Computed values

formula; symmetry; case; method; remark; result
LaTaO2S2; R-3m; -; PBEsol; -; "density 7.383 g/cm³; mean distance to the nearest neighbour 2.282 Å; lattice constant a 4.450 Å; lattice constant c 16.37 Å; mean distance from the La site to its 8 nearest neighbours 2.748 Å"
ordered CdTe0.25Se0.5S0.25; #111; -; PW91; -; bulk modulus 46 GPa
La2MnSnO6; #12; +2% strain along [100], no Poisson relaxation; PBEsol; -; "largest spin moment on one atom 3.981 μB; energy relative to the unstrained cell 3.156 meV/atom; uniaxial stress, positive in tension 3.885 GPa"
FeAu2Ni; P4/mmm; -; PBE; "not the ground state; doubtful"; density of states within about 0.2 eV of the Fermi level 1.305 states/eV per atom
Sc3C2I; #164; -; r2SCAN; -; electron effective mass 0.50 electron masses
ordered Zr0.5Ti0.5SeS; #156; (0001) biaxial strain, ε = +1%; PBE+D3(BJ); -; "lattice constant a 3.591 Å; lattice constant c 23.04 Å; density 4.662 g/cm³; mean distance to the nearest neighbour 2.558 Å; shortest distance from Zr to its first shell of neighbours 2.547 Å; longest distance from Zr to its first shell of neighbours 2.661 Å"
W2RuAl5; #123; +3.38% [100]/[001] shear strain; LDA; -; "density of states within about 0.2 eV of the Fermi level 0.569 states/eV per atom; shear stress 3.489 GPa"
ordered Sc0.6In0.4N; #166; -; PET-OMat-S+D3(BJ) (machine-learned potential); -; bulk modulus 187 GPa
TiSeTe; -; sheet, on the lattice of MoSeTe; PBEsol; -; "mean distance to the nearest neighbour 2.587 Å; height between the outermost atoms 3.529 Å; mean distance from the Ti site to its 6 nearest neighbours 2.635 Å"
LuAu2B2C; #139; -; PW91; -; volume 14 Å³ per atom
beta-NaS; P63/mmc; +1% biaxial strain in the (0001) plane; r2SCAN; -; strain normal to the (0001) plane -0.413 %
cesium germanium chloride; #221; keeping the CsGeBr3 lattice; PBEsol; -; electron effective mass 0.23 electron masses